Simulation summary

When arsenic substituting for selenium (AsSe) (next to 1 Ti and 2 Zr) in monoclinic ZrTiSe4 [P2/m, No. 10] (site fraction 1/16) is calculated with r2SCAN+D3(BJ), the substitution energy is 1.94 eV.
When a neutral tantalum-on-titanium antisite (TaTi) in monoclinic TiTaO4 [P2_1/c, No. 14] (supercell size: 36 atoms) is calculated with HISS (remark: doubtful: the run may have ended in a false, metastable or unconverged electronic or spin state), the largest local magnetic moment (spin contribution) is 0.786 Bohr magnetons.
We ran r2SCAN+rVV10 on an atomically thin sheet of orthorhombic palladium disulfide (thickness of 2 layers) and found that its valence band maximum below the vacuum level is 5.34 eV.
We ran r2SCAN on the monoclinic CsC2N5(001) surface [C2/c, No. 15] (thickness t = 15.0 Å) and found that its calculated electronic band gap is 4.74 eV.
We ran r2SCAN on Bi substituting for S (site 1 of 4) in RbSbS2 [P-1] (1 in 16) and found that its total magnetization of the cell is 1 Bohr magnetons and its largest local magnetic moment (spin contribution) is 0.450 Bohr magnetons.
We ran PBEsol+DMFT on beryllium substituting for iron (BeFe) in full-Heusler FeCo2Ga (site fraction 1/8) and found that its max. long-lived d moment (PM state) is 2.568 Bohr magnetons and its largest instantaneous d-shell magnetic moment is 2.776 Bohr magnetons.
When Cd substituting for Au (9-fold site) in SrAu4Zn6 [P-6m2] (8.33% Cd) is calculated with r2SCAN (remark: doubtful: the k-mesh, or the interpolation on it, may be too coarse), the unit-cell parameter a is 7.375 Å and the length of lattice vector c is 4.284 Å.
We ran r2SCAN on P substituting for N (next to 2 Al and 2 Ga) in GaAl2N3 [P31m] (1 in 18) and found that its unit-cell parameter a is 5.486 Å, its length of lattice vector c is 5.134 Å, its avg. dopant–NN distance (4 neighbors) is 2.194 Å and its lattice volume change on a per-atom basis is 3.982 %.
When a neutral missing selenium atom (VSe) (site 6 of 6) in monoclinic Rb2Si2Se5 [C2/c, No. 15] (36-atom simulation cell, with respect to the elemental phases) is calculated with r2SCAN, the energy of formation is 1.62 eV.
We ran r2SCAN+D3(BJ)-ATM on a neutral missing indium atom (VIn) (site 1 of 8) in a sheet of In8TeS2Se5 (supercell size: 32 atoms) (remark: doubtful) and found that its total magnetization of the cell is 0.333 Bohr magnetons and its largest local magnetic moment (spin contribution) is 0.041 Bohr magnetons.
When arsenic substituting for oxygen (AsO) (site 6 of 8) in triclinic LaTiNO2 [P1, No. 1] (with 6.25% arsenic) is calculated with r2SCAN, the unit-cell parameter a is 5.709 Å, the b is 5.678 Å, the length of lattice vector c is 7.938 Å, the avg. dopant–NN distance (2 neighbors) is 2.358 Å and the lattice volume change on a per-atom basis is 4.419 %.
We ran PBEsol on the tetragonal Fe4Pd4Ni(100) surface [I4/mmm, No. 139] (thickness t = 8.0 Å) and found that its electronic DOS in a window of about ±0.2 eV centered on the Fermi energy is 0.973 states/eV per atom, its spin polarization near E_F is -68.21 % and its largest local magnetic moment (spin contribution) is 2.931 Bohr magnetons.
When the orthorhombic MgY3Ir3Zn2(010) surface [Amm2, No. 38] (thickness t = 6.1 Å) is calculated with r2SCAN+SOC, the calculated electronic band gap is 0.00 eV.
When trigonal Sn2Ge3C [P3m1, No. 156] is calculated with optB88-vdW (remark: doubtful: it includes the strain energy of another functional's geometry), the formation energy from the elements is 0.43 eV per atom.
When the tetragonal CdZn4Te5(100) surface [I-4, No. 82] (thickness t = 9.7 Å) is calculated with PET-OMat-S (machine-learned potential), the E_surf is 0.45 J m⁻².
We ran rev-vdW-DF2 on triclinic PtPd3Te5Se3 [P1, No. 1] and found that its electronic DOS in a window of about ±0.4 eV centered on the Fermi energy is 0.461 states/eV per atom and its ΔH_mix relative to PtPd3Te8 (C2/m) and PtPd3Se8 (C2/m) is 7.945 meV atom⁻¹.